{"formula": "Os in contact with GaP (110)", "xc": "DFT (r2SCAN)", "interface energy [J/m²]": 1.56}
{"formula": "CoGa (110) on a Ni3C (01-12) substrate", "xc": "r2SCAN+rVV10", "work of separation [J/m²]": 3.78, "shortest distance across [Å]": 2.26, "contact potential [eV]": 0.406}
{"formula": "BaF2 (110) on a MgCl2 (0001) substrate, fit 2", "xc": "r2SCAN+rVV10", "work of separation [J/m²]": 0.183, "shortest distance across [Å]": 3.28, "interface dipole [eV]": 0.0985}
{"formula": "NaCl (100) contacted by Sr (10-11)", "xc": "r2SCAN+rVV10 with HSE06 band edges", "remark": "this method failed a lab check: a barrier's change between two metals on one substrate", "electron barrier [eV]": 0.662, "hole barrier [eV]": 6.02}